Calculations on an In₀.₃₇₅Al₀.₆₂₅As₀.₃₇₅Sb₀.₆₂₅/AlₓGa₁₋ₓSb (x = 0.125) heterostructure, strained to GaSb (001) with HSE06 with spin–orbit coupling yield a conduction band step from In₀.₃₇₅Al₀.₆₂₅As₀.₃₇₅Sb₀.₆₂₅ to Al₀.₁₂₅Ga₀.₈₇₅Sb of -0.092 eV, a valence band step from Al₀.₁₂₅Ga₀.₈₇₅Sb to In₀.₃₇₅Al₀.₆₂₅As₀.₃₇₅Sb₀.₆₂₅ of -0.384 eV, a calculated Eg(In₀.₃₇₅Al₀.₆₂₅As₀.₃₇₅Sb₀.₆₂₅) of 1.192 eV and a calculated Eg(Al₀.₁₂₅Ga₀.₈₇₅Sb) of 0.716 eV.
With r²SCAN+rVV10, we obtain for Pbam Ca2SnO4(010) on C2/c Nb2O5(100) a W_sep of 1.80 J/m^2, a smallest cross-interface atomic separation of 1.92 Å and an interface dipole Δ of -2.84 eV.